Simulation summary

- As2 Ga3 In1 Sb2 (space group #160), -3% equibiaxial strain in (11-20): r2SCAN0+SOC mean in-plane stress, positive in tension -4.311 GPa
- Cd1 In2 O6 Zn2 (space group #160), +3% equibiaxial strain in (11-20): PBEsol mean in-plane stress, positive in tension 5.181 GPa
- Ba1 Cu2 Ge1 S3 Se1 (space group #1), +2% biaxial strain in (100), no Poisson relaxation: PBEsol mean in-plane stress, positive in tension 2.110 GPa
- CuAgGeS2Te (space group Cm), +3% biaxial strain in the (010) plane, other dimensions held: r2SCAN mean in-plane stress, positive in tension 3.678 GPa
- In2SnBi2 (space group C2/m), -1% biaxial strain in the (100) plane: PBEsol mean in-plane stress, positive in tension -0.753 GPa
- S2 Sb2 Se1 (space group #166), -2.25% equibiaxial strain in (0001): r2SCAN+D3(BJ) mean in-plane stress, positive in tension -2.583 GPa
- Al3 In1 N4 (space group #160), +3.6% biaxial strain in (0001), no Poisson relaxation: PBEsol mean in-plane stress, positive in tension 13.44 GPa
- SiO2 (space group P21/c), -1.5% biaxial strain in the (100) plane: Vashishta (force field) (remark: doubtful: the cells may differ in a second way, such as a distortion that only some of them made, so their differences needn't come from the stated change) mean in-plane stress, positive in tension -0.543 GPa
- SrIn2O4 (space group Pnma), -3% biaxial strain in the (010) plane, other dimensions held: PBEsol mean in-plane stress, positive in tension -10.66 GPa
- Se3 W1 (space group #221), +2.4% biaxial strain in (001), no Poisson relaxation: SOGGA11 mean in-plane stress, positive in tension 4.016 GPa
- ZnGeO3 ilmenite, +3% equibiaxial strain in (11-20): PBEsol (remark: doubtful: two programs disagree under PBEsol) mean in-plane stress, positive in tension 3.584 GPa
- As3 Ga5 In1 Sb3 (space group #156), +2.4% biaxial strain in (0001), no Poisson relaxation: PBEsol mean in-plane stress, positive in tension 2.965 GPa
- Ag3 Cl6 Cu1 Na2 (space group #5), -3.6% equibiaxial strain in (100): r2SCAN (remark: doubtful: the cell's symmetry or starting geometry may have kept it from a lower structure) mean in-plane stress, positive in tension -0.523 GPa
- F6 Pd1 Ru1 (space group #148), +1% biaxial strain in (0001), no Poisson relaxation: PBEsol mean in-plane stress, positive in tension 0.631 GPa
- O3 Sb2 (space group #14), -3.6% equibiaxial strain in (010): r2SCAN+D3(BJ) (remark: doubtful: it relaxed to a cell whose proportions differ from the given one's by over 8%) mean in-plane stress, positive in tension -3.299 GPa
- Te1 Zr1 (space group #129), -2.4% equibiaxial strain in (001): LDA mean in-plane stress, positive in tension -5.868 GPa